| compound | symmetry | case | functional | remark | result |
|---|---|---|---|---|---|
| PtS4Sn | P-3m1, no. 164 | iodine-for-sulfur substitution (I_S) (next to 3 Pt), 1 in 16 | LDA | doubtful | total spin magnetic moment of the cell 0.002 μ_B; largest single-site spin moment (m_max) 0.000 μ_B |
| Mo3S4Te4W | P3m1, no. 156 | chlorine-for-sulfur substitution (Cl_S) (site 3 of 4), 1 in 16 | r2SCAN+rVV10 | doubtful | total spin magnetic moment of the cell 0.233 μ_B; largest single-site spin moment (m_max) 0.085 μ_B |
| Al2AsP | Pmn21, no. 31 | neutral hydrogen at an interstitial site (H_i), 32-atom cell | r2SCAN | doubtful | total spin magnetic moment of the cell 0.111 μ_B; largest single-site spin moment (m_max) 0.004 μ_B |
| lithium aluminum disulfide | R3m, no. 160 | tin-for-aluminum substitution (Sn_Al), 1 in 7 | PBE | - | total spin magnetic moment of the cell 0.996 μ_B; largest single-site spin moment (m_max) 0.172 μ_B |
| GaAlP2 | P3m1 | neutral Al vacancy (site 1 of 3), 36-atom cell | PBEsol | doubtful | total spin magnetic moment of the cell 0.109 μ_B; largest single-site spin moment (m_max) 0.018 μ_B |
| CaF2 | Fm-3m | Se substituting for F, 1 in 16 | PBE+D3(BJ) | - | total spin magnetic moment of the cell 1 μ_B; largest single-site spin moment (m_max) 0.475 μ_B |
| C2SiTi | P63mc, no. 186 | neutral hydrogen at an interstitial site (H_i), 32-atom cell | PBE | doubtful | total spin magnetic moment of the cell 0.224 μ_B; largest single-site spin moment (m_max) 0.039 μ_B |
| carbon | Fmmm, no. 69 | substitutional nitrogen impurity (N_C), 1 in 48 | SCC-DFTB+LJ (tight binding) | doubtful | total spin magnetic moment of the cell 0.000 μ_B; largest single-site spin moment (m_max) 0.000 μ_B |
| 4H-GeC | P63mc | neutral C vacancy (site 1 of 2), under -2% of biaxial strain in the (0001) plane, 32-atom cell | PBEsol | doubtful | total spin magnetic moment of the cell 0.438 μ_B; largest single-site spin moment (m_max) 0.061 μ_B |
| low quartz (silica) | - | aluminum-for-silicon substitution (Al_Si), 1 in 9 | r2SCAN | - | total spin magnetic moment of the cell 1 μ_B; largest single-site spin moment (m_max) 0.221 μ_B |
| Bi2SSb2Te5 | P-1, no. 2 | neutral antisite sulfur on the antimony sublattice (S_Sb), 30-atom cell | r2SCAN+D3(BJ) | doubtful: the moment doesn't fit the electron count, so bands are partly filled on this k-mesh | total spin magnetic moment of the cell 0.833 μ_B; largest single-site spin moment (m_max) 0.161 μ_B |
| HfSSe3Sn | P3m1, no. 156 | bromine-for-selenium substitution (Br_Se) (site 2 of 3), 8.33% Br | PBE0 | doubtful | total spin magnetic moment of the cell 0.500 μ_B; largest single-site spin moment (m_max) 0.062 μ_B |
| Ge3BrI5 | P3m1 | In substituting for Ge (site 2 of 3), 8.33% In | LDA | doubtful: the moment doesn't fit the electron count, so bands are partly filled on this k-mesh | total spin magnetic moment of the cell 0.555 μ_B; largest single-site spin moment (m_max) 0.202 μ_B |
| Ba2O6SrW | R-3, no. 148 | neutral barium vacancy (V_Ba), 30-atom cell | r2SCAN | - | total spin magnetic moment of the cell 1.999 μ_B; largest single-site spin moment (m_max) 0.536 μ_B |
| H3ISr2 | P-3m1, no. 164 | neutral hydrogen vacancy (V_H) (12-fold site), 24-atom cell | r2SCAN+D3(BJ) | - | total spin magnetic moment of the cell 1.001 μ_B; largest single-site spin moment (m_max) 0.028 μ_B |
| Al3GaN4 | P-43m, no. 215 | sulfur-for-nitrogen substitution (S_N), 1 in 16 | PBEsol | doubtful | total spin magnetic moment of the cell 0.307 μ_B; largest single-site spin moment (m_max) 0.002 μ_B |
| wurtzite beryllium oxide | P63mc, no. 186 | neutral beryllium vacancy (V_Be), 36-atom cell | PBEsol | - | total spin magnetic moment of the cell 2 μ_B; largest single-site spin moment (m_max) 0.318 μ_B |
| O7ScSi2Y | C2, no. 5 | neutral silicon vacancy (V_Si), 33-atom cell | r2SCAN | - | total spin magnetic moment of the cell 4 μ_B; largest single-site spin moment (m_max) 1.016 μ_B |
| NiPtSn2Zr2 | R3m, no. 160 | neutral antisite nickel on the tin sublattice (Ni_Sn) (10-fold site), 24-atom cell | PBEsol | doubtful | total spin magnetic moment of the cell 0.150 μ_B; largest single-site spin moment (m_max) 0.028 μ_B |
| AlCo | P-6m2, no. 187 | platinum-for-cobalt substitution (Pt_Co), 1 in 18 | PBEsol | doubtful | total spin magnetic moment of the cell 8.887 μ_B |
| Mg2MnSe3 | C2/m, no. 12 | antimony-for-selenium substitution (Sb_Se) (site 2 of 2), 1 in 18 | RPBE | doubtful | total spin magnetic moment of the cell 0.002 μ_B; largest single-site spin moment (m_max) 4.344 μ_B |
| Mg3ZnO4 | Pmm2 | N substituting for O (site 4 of 4), 1 in 16 | HSE06 | doubtful | total spin magnetic moment of the cell 0.251 μ_B; largest single-site spin moment (m_max) 0.086 μ_B |
| zinc silicon nitride | R3m, no. 160 | boron-for-silicon substitution (B_Si), 25% B | mBJ | doubtful | total spin magnetic moment of the cell 1 μ_B |
| SnSbPS6 | R3 | Ga substituting for Sn, 1 in 4 | r2SCAN+D3(BJ)-ATM | doubtful | total spin magnetic moment of the cell 0.314 μ_B; largest single-site spin moment (m_max) 0.015 μ_B |
| In4Sb3As | P-43m | neutral As interstitial, 32-atom cell | LDA | doubtful | total spin magnetic moment of the cell 0.239 μ_B; largest single-site spin moment (m_max) 0.067 μ_B |
| 3R-gallium selenide | - | neutral antisite gallium on the selenium sublattice (Ga_Se) (site 1 of 2), under +2% of biaxial strain in the (0001) plane, 28-atom cell | PBE+D3(BJ) | - | total spin magnetic moment of the cell 1 μ_B; largest single-site spin moment (m_max) 0.085 μ_B |
| In6NP5 | P2, no. 3 | neutral antisite indium on the phosphorus sublattice (In_P) (site 3 of 3), 24-atom cell | AM05 | doubtful | total spin magnetic moment of the cell 0.195 μ_B; largest single-site spin moment (m_max) 0.052 μ_B |
| O6Pb2ScTa | Amm2, no. 38 | copper-for-lead substitution (Cu_Pb), 1 in 8 | r2SCAN+rVV10 | - | total spin magnetic moment of the cell 1 μ_B; largest single-site spin moment (m_max) 0.632 μ_B |
| NbO6Pb2Sc | Amm2, no. 38 | nitrogen-for-oxygen substitution (N_O) (next to 1 Nb, 1 Pb and 1 Sc), 8.33% N | PBE | - | total spin magnetic moment of the cell 1 μ_B; largest single-site spin moment (m_max) 0.469 μ_B |
| Al3O6V | R3, no. 146 | cadmium-for-vanadium substitution (Cd_V), 1 in 4 | revTPSS | - | total spin magnetic moment of the cell 5 μ_B; largest single-site spin moment (m_max) 1.552 μ_B |
| magnesium chloride | P42/mnm, no. 136 | tellurium-for-chlorine substitution (Te_Cl), under -1% of biaxial strain in the (001) plane, 1 in 16 | PBEsol | - | total spin magnetic moment of the cell 1 μ_B; largest single-site spin moment (m_max) 0.371 μ_B |
| ZrGeO4 | F222 | As substituting for O (3-fold site), under +1.5% of biaxial strain in the (110) plane (on the ordered crystal's own axes), 1 in 20 | r2SCAN | - | total spin magnetic moment of the cell 1 μ_B; largest single-site spin moment (m_max) 0.342 μ_B |